Calculated properties

WO3 (tungstia) (Pm-3m), at 10 GPa / HSE06 (remark: doubtful) / hole conductivity effective mass (directional harmonic mean) 1.536 m_e
SiNH6F (R3m) / PBEsol+D3 (remark: doubtful) / hole conductivity effective mass (directional harmonic mean) 6.042 m_e